Simulation summary

GeH3Cl (Cmc21), on the lattice of SiH3Cl / r²SCAN+rVV10 (remark: doubtful) / harmonic average of the effective mass of holes over crystal directions 1.593 m_0
Ti2Zr2S7Se (Cm) / DFT-PBEsol / V/N 21 Å^3/atom
Heusler Co2FeGe (Fm-3m), -2% biaxial strain parallel to (110) / SOGGA / magnetic moment 1.3 μB per atom [measured: unstrained Co2FeGe (L2_1, Fm-3m): saturation moment per atom = 1.43 μB]
BeMg2SeTe2 (Imm2), -1.2% biaxial strain in the (010) plane / DFT-HSE06 / calculated minimum vertical band gap 2.395 eV / median photon energy of the optical transitions 6.299 eV / E_strained − E_unstrained 1.964 meV/atom / average in-plane stress (tensile positive) -0.987 GPa
C6Br6 (P21/c), -1.5% biaxial strain parallel to (100) / r²SCAN+D3(BJ) / electron effective mass 0.63 m_0
InGa4AsPSb3 (P1) / MACE-MPA-0 (machine-learned potential) / bulk modulus B0 51 GPa
TaHg5 intermetallic (P4/mmm) / TM / V/N 21 Å^3/atom
In4N3P (Cm), +2.4% biaxial strain parallel to (001) / N12 / E_strained − E_unstrained 10.58 meV/atom / average in-plane stress (tensile positive) 4.125 GPa
C15H15N3O2 (P-1), pressurized to 3 GPa / PBEsol+D3(BJ) / electron effective mass 2.07 m_0
Xe (Fm-3m), pressurized to 4.5 GPa / DFT (LDA) / calculated energy band gap 6.0 eV [measured: Xe (solid) at ambient pressure: band gap = 9.3 eV (direct)]
tetragonal scheelite VBiO4, uniaxial strain ∥ [001]: -3%, transverse dimensions constant / DFT-r2SCAN / calculated energy band gap 2.3 eV
SnGa4Sb2Se (I-42m) / DFT-r2SCAN / a-axis length 6.061 angstrom / cell length c 12.15 angstrom / volumetric mass density 5.359 g/cm³ / mean nearest-neighbour distance 2.609 angstrom
BaCu2O2 (barium copper oxide) (I41/amd), fixed SrCu2O2 cell / DFT-PBEsol / harmonic average of the effective mass of holes over crystal directions 0.626 m_0
In3Al2Sb5 (indium aluminum antimonide) (C2/m) / DFT-PBEsol / electronic density of states near the Fermi level (within about 0.2 eV) 0.552 states/eV per atom
KRuO3 (potassium ruthenium oxide) (P21/m) / AM05 / electronic density of states near the Fermi level (within about 0.2 eV) 0.675 states/eV per atom / spin polarisation of the electronic states near the Fermi level 35.34 % / maximum local spin moment 0.506 μ_B
Pb4SrSe4S (Immm) / DFT-r2SCAN / enthalpy of formation -1.0 eV per atom